r2SCAN + Boltzmann transport with a constant mean free path gives tantalum monoboride (Cmcm) (r2SCAN structure, axes c < a < b) (remark: this method missed its lab check) a low-field Hall coefficient R_0 for H ∥ a at T = 295 K of -5.66 ×10⁻¹⁰ m³/C, an ordinary low-field Hall coefficient R_H for B ∥ b at 295 K (negative for electrons) of -4.16 ×10⁻¹⁰ m³/C, a low-field ordinary Hall coeff. (295 K, B ∥ c, n-type negative) of -8.92 ×10⁻¹⁰ m³/C and a direction-averaged ordinary low-field Hall coefficient R_H at 295 K (negative for electrons) of -6.25 ×10⁻¹⁰ m³/C.
transition-state theory on r2SCAN+rVV10 with PBEsol's prefactor predicts that an isolated Cu adatom on 1 ML pseudomorphic Ni/Cu(100) (remark: not checked against measurements; the added element's arrangement is assumed; the prefactor is assumed, and may be tenfold off) has a single-path rate of place exchange between adatom and surface atom at 25 °C of 0.53 s⁻¹, a single-path rate of place exchange between adatom and surface atom at 100 °C of 210 s⁻¹, a single-path rate of place exchange between adatom and surface atom at 250 °C of 180000 s⁻¹ and a single-path rate of place exchange between adatom and surface atom at 400 °C of 7.9e+06 s⁻¹.
transition-state theory on HSE06-D3(BJ)//r2SCAN+rVV10 predicts that bis(ethylcyclopentadienyl)ruthenium adsorbed on a full inhibitor layer of acetic acid (bound by AcOH + OH* → C2H3O2* + H2O; 4.5 per nm²) on hydroxylated (-111) surface of monoclinic ZrO2, with 4.5 bridging OH groups per nm² (1.33 nm² cell) (remark: not checked against measurements; with estimated vibrations) has an Arrhenius desorption activation energy of the intact molecule at 250 °C of 0.92 eV, a decadic logarithm of the molecular desorption rate constant in s⁻¹ at 150 °C of 7.3, a decadic logarithm of the molecular desorption rate constant in s⁻¹ at 250 °C of 9.4 and a decadic logarithm of the molecular desorption rate constant in s⁻¹ at 350 °C of 10.8.
r2SCAN-D4/SMD//B3LYP-D4 gives the aqueous reaction with reactants Si(NH2)(OSiH3)3 and H2O and products Si(OH)(NH2)(OSiH3)2 and SiH3(OH) (undissociated molecules at 1 mol/L in pure water, no explicit solvent) (remark: checked against only a few measurements) a reaction free energy at 25 °C of 4.0 kJ/mol.
ωB97M-V//PBE0-D3(BJ) predicts that the gas-phase reaction HfCp(NMe2)3 + H2O → Hf(NMe2)3(OH) + CpH (remark: not checked against measurements) has a ΔH(298 K) of reaction of 21.2 kJ/mol, a reaction Gibbs free energy at 298 K and 1 bar of 3 kJ/mol, a reaction Gibbs free energy at 500 K and 1 bar of -9 kJ/mol and a reaction Gibbs free energy at 700 K and 1 bar of -20 kJ/mol.
transition-state theory on r2SCAN+rVV10 gives the reaction Mo(CO)6 → Mo(CO)5* + CO at a full inhibitor layer of HCOOH (bound by HCOOH + OH* → CHO2* + H2O; 4.5 per nm²) on amorphous Al2O3 with 7.2 OH per nm² (1.11 nm² cell, gas at 10 Pa) (remark: not checked against measurements; from a constrained structure, not a true saddle; one patch of a glass that a learned potential made; the slab has a lower form; with estimated vibrations) a log10 of the first-order pre-exponential factor for reaction of the adsorbed species in s⁻¹ at 250 °C of 12.7 and a log10 of the surface reaction rate constant relative to the adsorbed state, k in s⁻¹, T = 250 °C of -10.0.
r2SCAN+rVV10 predicts that the reaction HfCp(NMe2)3 → C11H22HfN3* + H* (by C-H scission; HfCp(NMe2)3 = (cyclopentadienyl)tris(dimethylamido)hafnium) at a full inhibitor layer of butanethiol (bound by BuSH → C4H9* + S* + ½ H2; 2.7 per nm²), less one molecule per cell, on W(110) (clean surface) (1.48 nm² cell) (remark: an unconfirmed saddle) has a reacting C···H separation at the transition state of 1.50 Å, a reacting H···W separation at the transition state of 1.80 Å and a reacting C···W separation at the transition state of 2.33 Å.
r2SCAN-D4//ωB97X-D3(BJ) gives gaseous MoCp(CO) (name: carbonyl(cyclopentadienyl)molybdenum) (remark: a ground state's spin is unsure) a vertical ionization energy of 6.57 eV and an IE_ad of 6.45 eV.
GGA-PBEsol gives Pca2_1 Hf0.5Zr0.5O2:Ge with 3.12% Ge on the cation sublattice and 1.56% uncompensated O vacancies on the O sublattice (stress-free, one quasi-random Zr16Hf15GeO63 cell, uniform polarization reversal with the polar and spacer layers swapping roles) (remark: the same calculation in r2SCAN+rVV10 missed its lab check; another path to the same state is lower; real films switch at far lower fields) an intrinsic E_c from the steepest slope of the path (forward) of 15.4 MV/cm and an E_c,int from the path's maximum slope, backward direction of 14.5 MV/cm.
LAK + Boltzmann transport with a constant mean free path predicts that Ca3Al2Ge2 (Immm) (r2SCAN structure, axes a < b < c) (remark: not checked against measurements) has a Δρ_⊥/ρ_0 (orbital, averaged over three axes, Bλ = 100 T·nm) of 0.51 %, a Δρ_⊥/ρ_0 (orbital, averaged over three axes, Bλ = 1000 T·nm) of 27 %, an orbital magnetoresistance with field parallel to current (average of three axes, B times mean free path = 100 T nm) of 0.27 % and an orbital magnetoresistance with field parallel to current (average of three axes, B times mean free path = 1000 T nm) of 10 %.
GGA-PBEsol predicts that the O interstitial at the coincidence interface between tetragonal WSi2(110) and Ta-terminated TaN(0001) (WC structure) (one solute atom per 0.71 nm², matched at 4:9 surface cells, rotated by 0.2°, TaN strained by 3.1% and 2.3%) (remark: the same calculation in r2SCAN missed its lab check; an idealized interface, with no sites tried inside the TaN; the conductor would break within itself first) has a Rice-Wang embrittlement energy per solute atom, signed negative for embrittlers and positive for cohesion enhancers, solute ending up on the WSi2 fracture surface of -0.53 eV.
transition-state theory on r2SCAN+rVV10 gives a lone iridium adatom at a B step on Ir(111) whose edge has aluminum in every second site (remark: this method missed its lab check on barriers; the adatom is metastable, as it's lower once it enters or rearranges the surface; the program warned about an electronic state; the added element's arrangement is assumed; the prefactor is assumed, and may be tenfold off; only a scale, as the barrier is under 3 kT) a step-down rate per path via exchange with a step-edge atom at 25 °C of 2e+11 s⁻¹, a step-down rate per path via exchange with a step-edge atom at 100 °C of 3.2e+11 s⁻¹, a step-down rate per path via exchange with a step-edge atom at 250 °C of 5.6e+11 s⁻¹ and a step-down rate per path via exchange with a step-edge atom at 400 °C of 7.6e+11 s⁻¹.
LAK on r2SCAN geometries predicts that a Zn atom (bonded to 4 O; to 5 O without the defect; 2.44 Å from the defect) at an O vacancy holding one H (charge +1; as H on metal; the missing O was bonded to 2 Ga and 1 Zn; nearest metals Ga at 1.9 Å, Zn at 2.4 Å, Ga at 2.9 Å, Ga at 3.0 Å and In at 3.5 Å) in amorphous InGaZnO4 (remark: such values missed their lab check; a learned potential made the glass) has a zinc-67 quadrupolar coupling C_Q of 27.2 MHz.
harmonic transition-state theory on optB88-vdW//rev-vdW-DF2 gives the reaction Mo(PhEt)2* → Mo(cyclo[C(CHCH3)CHCHCHCHCH])(PhEt)* + H* on Mo(110) precovered with 4.6 CN per nm² (1.75 nm² cell, PhEt: ethylbenzene) (remark: the same calculation in rev-vdW-DF2 missed its lab check on clean surfaces' barriers) a log10 of the rate constant of the forward reaction in s⁻¹ at 200 °C of 7.2, a log10 of the rate constant of the forward reaction in s⁻¹ at 300 °C of 8.2, a log10 of the rate constant of the forward reaction in s⁻¹ at 400 °C of 8.9 and a log10 of the reverse rate coefficient in s⁻¹ per surface site at 300 °C, for unit coverages of the reacting species of 5.0.
harmonic transition-state theory on r2SCAN+rVV10//rev-vdW-DF2 predicts that CH3C(C)CH(a) → CH2C(C)CH(a) + H(a) on the Ru(10-15) facet (remark: the same calculation in rev-vdW-DF2 missed its lab check on barriers) has a log10 of the rate constant of the forward reaction in s⁻¹ at 200 °C of 5.5, a log10 of the rate constant of the forward reaction in s⁻¹ at 300 °C of 6.7, a log10 of the rate constant of the forward reaction in s⁻¹ at 400 °C of 7.6 and a log10 of the reverse rate coefficient in s⁻¹ per surface site at 300 °C, for unit coverages of the reacting species of 7.8.
HSE06 hybrid DFT gives polar orthorhombic (Pca21) ZrO2 with C on 6.25% of the cation sites (stress-free, one quasi-random Zr30C2O64 cell) a mean static relative permittivity at constant strain of 23.6, a static k value along the long a-axis at fixed strain of 20.4, a constant-strain static dielectric constant, b-axis component of 23.9 and an ε_cc(0) at fixed strain, c being the polar axis of 26.4.